Computed values

When the iron cobalt zinc carbide Fe$_{2}$Co$_{4}$Zn$_{2}$C [#139] is calculated with DFT-HSE06, the calculated energy gap is 0.00 eV.

We ran r2SCAN+rVV10 on C$_{9}$H$_{10}$ClNO$_{2}$ [#2] and found that its effective electron mass at 24° to the a direction is 7.8 mₑ, its electron effective mass along an axis tilted 17 degrees from [10$\bar{1}$] is 8.9 mₑ and its effective mass of electrons (10° from the normal to the a–c plane) is 46 mₑ.

When intermetallic Pd$_{2}$Cu$_{3}$Ag [#123] is calculated with DFT-r2SCAN, the Pd 4d electron count per atom (filled states) is 9.5, the occupied Pd 4d band centre relative to E$_{F}$ is -2.72 eV, the Cu 3d electron count per atom (filled states) is 9.8, the occupied Cu 3d band centre relative to E$_{F}$ is -2.24 eV, the Ag 4d electron count per atom (filled states) is 9.8 and the occupied Ag 4d band centre relative to E$_{F}$ is -5.10 eV.

We ran r2SCAN + spin-orbit coupling on SrBiCuTe3 [P21/m] and found that its spin splitting of the valence band is 0.00 meV, its VB spin-splitting coefficient α is 0.00 eV Å, its conduction-band spin splitting is 0.00 meV and its spin-splitting strength α in the conduction band is 0.00 eV Å.

We ran DFT-r2SCAN on intermetallic Sc$_{2}$MgAg$_{3}$ [#123] and found that its Sc 3d PDOS at E$_{F}$ (states/eV/Sc atom) is 1.19 and its Ag 4d PDOS at E$_{F}$ (states/eV/Ag atom) is 0.066.

We ran r2SCAN+rVV10 on C16H20Mo6N6O22Zn [P-1] and found that its minimum Zn–O interatomic distance is 2.03 Å.

When the barium gold bismuth arsenide BaAu$_{2}$BiAs [#11] is calculated with r2SCAN+rVV10, the electronic density of states N(E$_{F}$) with SO coupling is 0.27 per eV per atom.

When intermetallic Ta$_{2}$WFe [#225] is calculated with DFT-r2SCAN, the 450 nm reflectance is 59 %, the 550 nm reflectance is 65 %, the 633 nm reflectance is 62 % and the 650 nm reflectance is 61 %.

We ran DFT-r2SCAN on intermetallic MoCr$_{2}$Rh$_{5}$ [#139] and found that its product of resistivity and electron mean free path along the least favourable axis is 7.10 ×10⁻¹⁶ Ω m².

We ran r2SCAN+rVV10 shifted to the HSE06 gap on the thallium chloride TlCl$_{4}$ [#12] and found that its direct absorption onset at α = 1 μm⁻¹ is 3.18 eV, its calculated absorption onset relative to the band gap is 0.19 eV, its direct absorption onset at α = 10 μm⁻¹ is 3.37 eV, its α$_{direct}$ at λ = 589 nm is 0.00 per μm and its ideal solar cell efficiency for a 0.5 μm thick absorber with direct absorption only is 1.9 %.

When In$_{3}$TeCl$_{7}$ [#8] is calculated with r2SCAN+rVV10, the in-plane effective electron mass m*$_{e}$,∥ is 0.41 mₑ, the electron density-of-states effective mass is 0.42 mₑ, the effective DOS N$_{c}$ (T = 300 K) is 6.8e+18 cm⁻³, the spacing of the two lowest CBs is 0.07 eV, the hole effective mass m$_{h}$* is 1.5 mₑ and the in-plane hole effective mass is 1.1 mₑ.

When the calcium actinium protactinium phosphide Ca$_{2}$AcPaP$_{4}$ [#10] is calculated with r2SCAN+rVV10, the electron density-of-states effective mass is 0.54 mₑ, the effective DOS N$_{c}$ (T = 300 K) is 1e+19 cm⁻³, the spacing of the two lowest CBs is 0.48 eV, the hole effective mass m$_{h}$* is 0.54 mₑ, the m$_{dh}$* is 0.65 mₑ and the effective density of states at the valence band edge at 300 K is 1.3e+19 cm⁻³.

We ran r2SCAN+rVV10 on RbLi2PuI6 [R3] and found that its ΔE$_{f}$ is -1.42 eV/atom.

We ran DFT-r2SCAN on intermetallic Zr$_{3}$Ni$_{2}$Zn$_{9}$ [#71] and found that its CIE L* is 77, its a* is -1, its b* coordinate in CIELAB colour space is 2 and its CIELAB chroma is 2.

We ran r2SCAN+U shifted to the HSE06 gap on KNi(SO$_{4}$)$_{2}$ [#147] and found that its direct absorption onset at α = 10 μm⁻¹ is 1.45 eV and its ideal solar cell efficiency for a 0.5 μm thick absorber with direct absorption only is 28.9 %.

We ran DFT-r2SCAN on intermetallic CrPd$_{6}$Ag [#123] and found that its intraband plasma frequency is 3.63 eV, its rms electron group velocity at E$_{F}$ is 2.62 ×10⁵ m/s, its ρ$_{0λ}$ product is 11.6 ×10⁻¹⁶ Ω m², its minimum plasma energy ħω_p is 3.01 eV, its Drude plasma energy (maximum over directions) is 3.90 eV and its resistivity × MFP along the best axis is 10.7 ×10⁻¹⁶ Ω m².